Computed values

amorphous SiO2 with 4.1 OH per nm², band of the rock of CH3 bonded to N (the 3rd highest in wavenumber of 3 such; 4 modes per cell) at the reacting site before the step O-H* + O-Hf(C5H5)(NMe2)2* → (O)2Hf(C5H5)(NMe2)* + HNMe2 (earlier: HfCp(NMe2)3 binds at O-H and loses NMe2 as HNMe2), 1.5 nm² cell by r2SCAN+rVV10 (remark: one small patch, and a learned potential made the glass) -> proportion of the band due to the named motion 79 %
melt-quenched amorphous InGaZnO₄ (quench rate 3 K/ps), In atom (neighbours O at 2.16, 2.16, 2.17, 2.22, 2.22 and 2.24 Å; nearest metal Ga at 3.05 Å; 5.52 Å from the defect) at an O vacancy holding one H (charge 0; as H on metal; the missing O was bonded to 2 In, 1 Ga and 1 Zn; nearest metals In at 1.6 Å, Ga at 2.3 Å, Zn at 2.3 Å, In at 2.4 Å and Ga at 3.4 Å) by HSE06 on r2SCAN geometries (remark: not checked against measurements; a learned potential made the glass; it may ionize in a larger cell; this method's Ga and In couplings were 30 to 70% too small in two measured radicals; the isotropic part lacks core polarization; this form is never the stable one in HSE06) -> A_iso(¹¹⁵In) 81.8 MHz, ¹¹⁵In hyperfine coupling tensor principal component (smallest in magnitude) 81.2 MHz, A_mid(¹¹⁵In) (hyperfine principal value of intermediate magnitude) 81.3 MHz, A_max(¹¹⁵In) (hyperfine principal value of largest magnitude) 82.9 MHz
m-hafnium dioxide, point defect As_{Hf}, total magnetization (μB): 1 for q = -4, 0 for q = -5 by DD-r2SCAN + one-dimensional multiphonon theory with HSE06 coupling (remark: it has rearranged away from the named sites; one charge is never the lowest (negative U); the repulsion is overstated; such values missed their lab check badly, and real capture can be far faster) -> σn(T = 300 K) for direct multiphonon capture of an electron at a defect of charge -4 2.1e-23 cm²
Me-amd* + HCOOH* → HMe-amd* + HCOO* on the Ru(101̄5) surface, HMe-amd: N,N'-dimethylacetamidine, Me-amd: N,N'-dimethylacetamidinate by harmonic transition-state theory on rev-vdW-DF2 (remark: this method missed its lab check on barriers) -> log10(kf/s⁻¹) at 200 °C, per site at unit coverages 6.6, log10(kf/s⁻¹) at 300 °C, per site at unit coverages 7.7, log10(kf/s⁻¹) at 400 °C, per site at unit coverages 8.5, log10 of the reverse rate coefficient in s⁻¹ per surface site at 300 °C, for unit coverages of the reacting species 1.7
Cl/Si(100)-(2×1) (1 ML, one Cl per dimer atom), surface Cl atom (bonded to Al of the adsorbate; 2.8 Å above the adsorbate-free surface's top heavy atom) beside reacted AlEt3 (split into C4H10AlCl (with Cl from the slab, with no bond to the surface) and C2H5 (on Si)), surface coverage 0.85 nm⁻² by r2SCAN+rVV10 (remark: other products may be lower) -> Cl–Al bond length to the adsorbate 2.13 Å
adsorbate-free Mo(110), C atom (in C2H5Zn; bonded to 2 H, C and Zn) of the adsorbed product of the step ZnEt2 → ZnEt* + Et*, surface coverage 0.89 nm⁻² by r2SCAN ΔSCF on r2SCAN+rVV10 geometries (remark: its lab check passed, but had no case like this; the product may have lower forms; a charge-transfer final state, so the main line may lie higher) -> EB(C 1s) (EF = 0, calibrated to one experimental line) 283.15 eV